Calculated properties

bare Ru(0001) compared with β-Si$_3$N$_4$(0001) terminated by 6.0 OH and 6.0 NH groups per nm², initial uptake of bis(acetylacetonato)dicarbonylruthenium with no inhibitor, precursor pressure at the surface 10 Pa by transition-state theory on optB88-vdW//r2SCAN+rVV10 (no better than guessing on published processes) (remark: r2SCAN+rVV10 missed its lab check on sticking probabilities; first steps on ideal surfaces, not a film's selectivity; the slab has a lower form; this approach missed its lab check on selectivity; uptake on Ru(0001) may be too high; uptake on hydroxylated Si3N4 may be too low) → log10 of the uptake rate on Ru(0001) over that on hydroxylated Si3N4 (150 °C) 8.9, log10 of the uptake rate on Ru(0001) over that on hydroxylated Si3N4 (250 °C) 7.8, log10 of the uptake rate on Ru(0001) over that on hydroxylated Si3N4 (350 °C) 7.5